Computed values

With r²SCAN molecular dynamics, we obtain for the recoil ejection of SiCl from the surface of chlorine-modified silicon (100) (starting surface: clean, p(2×2) asymmetric dimers, amount added: 5.1 atoms/nm²) (kick along the outward normal to the group SiCl as a whole, which has 3 Si-Si bonds to the surface and whose Si lies 1.94 Å below the highest atom, 1.18 nm² cell at 0 K) (remark: this method missed its lab check on differences between elements' cohesive energies; the threshold for a recoil of one of its atoms alone could be quite different) an Eth for recoil ejection of 9.04 eV and a minimum recoil energy for ejection over the removal energy at frozen geometry of 1.47.